According to GGA-PBEsol, ordered Mg0.5Hg1.5La in P4/mmm has an atomic volume of 25.1 Å³ per atom.